[transition-state theory with Eckart tunneling on ωB97M-V//ωB97X-D3(BJ)] protonolysis channel of the gas-phase MoF6 + (CH3)2NNH2 reaction leading to Mo(CH3N(CH3)NH)F5 + HF (remark: this method missed its lab check on rates): log10 of the bimolecular rate constant in cm³/(molecule·s) at 100 °C (high-pressure limit) = -20.0, log10 of the bimolecular rate constant in cm³/(molecule·s) at 200 °C (high-pressure limit) = -19.1, log10 of the bimolecular rate constant in cm³/(molecule·s) at 300 °C (high-pressure limit) = -18.4, log10 of the bimolecular rate constant in cm³/(molecule·s) at 400 °C (high-pressure limit) = -17.9
[HSE06-D3(BJ)//r2SCAN+rVV10] amorphous HfO2 with 6.7 OH/nm², tetrakis(ethylmethylamido)hafnium adsorbed on a full inhibitor layer of aniline (bound by aniline + OH* → C6H6N* + H2O; 4.2 per nm²), less one molecule per cell,, in-plane cell area 1.19 nm² (remark: not checked against measurements; crowded by its periodic images; one patch of a glass that a learned potential made): energy of molecular adsorption, with negative values meaning bound = -1.03 eV
[rev-vdW-DF2] SiF3CH3 adsorbed on Si-terminated MnP-type RhSi(011) (axes b < a < c): ΔZPE of adsorption = 0.01 eV, Bader net charge Q_ads = -0.06 e, adsorption-induced work function shift Δφ for a surface area of 1.58 nm² per adsorbate = 0.02 eV, highest harmonic wavenumber of the adsorbate = 3034 cm⁻¹
[ωB97M-V/SMD//B3LYP-D4] the aqueous cleavage of the Ge-O bond of Ge(OH)3-OSiH3 (a cluster model of SiGe's oxide) by HO2⁻ (keeping its O-O bond), 3 further explicit waters, etchant at 1 mol/L, associative path (remark: this method missed its lab check): Δ‡G at 25 °C (greatest increase from the reactants or any preceding local minimum) = 45.5 kJ mol⁻¹, log10 of the pseudo-first-order Eyring rate constant per bond in s⁻¹ at 25 °C and 1 mol/L etchant = 4.8, log10 of the bimolecular Eyring rate constant per bond (L mol⁻¹ s⁻¹, 25 °C, dilute limit) = 8.9